Calculated properties

r2SCAN+U gives NaLiCrO3 (space group Cc) a formation energy of -2.14 eV per atom.

HSE06 predicts that Rb2LiInF6 (space group Fm-3m) has a calculated band gap of 7.79 eV.

PBE predicts that CsAlI4 (space group P6222) has a density of 2.63 g/cm³, an energy above competing phases of 16 meV/atom and a cohesive energy of 2.60 eV/atom.

HSE06 predicts that Li4CoCl6F (space group F-43m) has a calculated least direct gap of 3.02 eV.

r2SCAN predicts that Rh2GaBi (space group P63/mmc) has a density of 11.53 g/cm³, an energy above competing phases of 106 meV/atom, a cohesive energy of 4.35 eV/atom and a states at Fermi level of 0.34 per eV per atom.

HSE06 predicts that (ClO2F)2(Cl2)(ClF3)2 (space group P-1) has a calculated least direct gap of 3.05 eV.

r2SCAN+rVV10 predicts that Cs2KScBr6 (space group Fm-3m) has a calculated band gap of 3.70 eV.

HSE06 gives TlSnIrBr6 (space group R3) a calculated band gap of 2.61 eV.

PBE against the same mixture gives LaWO3N (space group Cc) (compare: mixture) an energy in PBE above the mixture of its competing phases of 28 meV per atom.

r2SCAN+rVV10 gives BiHgAuS3 (space group Cc) a volume of 25.4 Å³ per atom.

r2SCAN+rVV10 gives Rb5Sn2I3 (space group C2) a volume of 47.9 Å³ per atom.

r2SCAN gives Mg2ZnWO6 (space group R3) a density of 6.22 g/cm³, an energy above competing phases of 48 meV/atom and a cohesive energy of 5.46 eV/atom.

r2SCAN+D4 gives HfNbI5 (space group P-1) a volume of 34.2 Å³ per atom.

r2SCAN predicts that Co7Pt (space group Fm-3m) has a formation energy of -0.01 eV per atom.

r2SCAN+rVV10 gives TiSi2O6 (space group P-1) a formation energy of -3.13 eV per atom.

r2SCAN gives Ba3C2Te2 (space group P-3m1) a magnetic moment of 0.00 μB per atom.